| Crystal | System | Functional | d(Zn–Br) for the bond formed by the reaction [Å] | Mayer bond order of the Zn–Br bond formed in the reaction |
|---|---|---|---|---|
| MoO2(C2H5)2···Zn(C2H5)Br product complex formed by gas-phase ligand exchange between MoO2(C2H5)Br and Zn(C2H5)2 | in the singlet electronic state | ωB97X-V | 2.43 | 0.59 |